Calculations on an Na atom dissolved interstitially in amorphous Ru50Ta50 (largest interstitial voids as initial sites, relaxed, arithmetic mean over sites) with PBEsol on r2SCAN geometries (remark: not checked against measurements; a learned potential made the glass) yield a heat of solution relative to bulk Na of 2.84 eV and a solution energy at the saddle point of the lowest-barrier hop, relative to bulk Na of 4.50 eV. With DFT-r2SCAN, we obtain for a Zn interstitial defect in HfN (hafnium(III) nitride) in Fm-3m, no. 225 (remark: not checked against measurements; it pushes an atom of N off its site) a heat of solution of Zn from bulk zinc of 8.17 eV.